First-principles data

We ran mBEEF on a Na substitutional on As in Cu3AsS4 [P-43m] (1 of 4 replaced) and found that its density of states within about 0.4 eV of the Fermi level is 0.504 states/eV per atom.

We ran DFT-r2SCAN on a (010) film of Sc3Ta2NbC6 (about 14 Å thick ({11-20} on the underlying hexagonal axes), with Y for the outermost Sc) and found that its calculated band gap is 0.00 eV.

We ran DFT-PBEsol on a Cl substitutional on Se (site 1 of 3) in ordered Cd0.5Hg0.5Se0.5Te0.5 [P3m1] (1 of 9 replaced) and found that its substitution energy is -0.10 eV.

When SnHfS4 [P3m1] is calculated with r2SCAN+D3(BJ), the lattice constant a is 3.645 Å and the lattice constant c is 23.82 Å.

We ran DFT-PBEsol on an Ir substitutional on Cu in khatyrkite (CuAl2) (6.25% Ir substitution) and found that its density of states within about 0.4 eV of the Fermi level is 0.374 states/eV per atom.

We ran LDA+SOC on Hf substituting for Pd in B2 PdAl [Pm-3m] (1 in 16) and found that its density of states within about 0.4 eV of the Fermi level is 0.417 states/eV per atom.

We ran DFT-PBEsol on the (10-10) surface of Ca3PdGa3Ge2 [P-62m] (17.9 Å film) and found that its density of states within about 0.2 eV of the Fermi level is 0.472 states/eV per atom.

When a P substitutional on Mg in CaIrO3-type magnesium metagermanate (1 of 6 replaced) is calculated with DFT-r2SCAN, the net spin moment of the cell is 1 μB and the largest spin moment on one atom is 0.350 μB.